DFT results

crystal, space group, functional, remark, E_f [eV/atom]
CdF6RbY, "P312, #149", r2SCAN+D3(BJ)-ATM, doubtful: it includes the strain energy of another functional's geometry, -3.42
Re2CoAl3, P4/mmm, MACE-MPA-0 (machine-learned potential), -, -0.22